DFT results

At the HSE level, a regular Hf-O bond near the interface of monoclinic HfO2(001) on amorphous SiO2 (0.3 Å into the monoclinic HfO2 from interface 1, total charge 0, reaction: Hf-O + NH3 → Hf-NH2 + H-O) (remark: one path at one site in one model; not checked against measurements) shows an initial-state energy on the reaction path, measured from the bare neutral site and isolated NH3 of -0.72 eV, a transition-state energy relative to the isolated neutral site and gas-phase NH3 of 1.50 eV and an E_FS relative to neutral site + NH3(g) of 0.69 eV.
At the rev-vdW-DF2 level, *AlH2(CH3) → *AlH(CH3) + *H on theta-CuAl2(001) (Al-terminated) (remark: this method missed its lab check) shows a forward barrier E_a,fwd, referenced to the adsorbed reactant of 0.36 eV and an apparent activation energy relative to the gas-phase reactant of -1.53 eV.